First-principles data

r²SCAN+D3(BJ) run on CdI2-type silicon(IV) sulfide, -0.5% [11-20] uniaxial strain finished: strain energy per atom = 0.297 meV/atom, stress along the uniaxial loading direction (positive for tension) = -1.056 GPa
PET-OMat-S+D3(BJ) (machine-learned potential) run on Ga3AlPAs3 (No. 156), under biaxial strain of +1% in the (0001) plane finished: strain energy per atom = 2.284 meV/atom, mean in-plane stress (negative in compression) = 1.620 GPa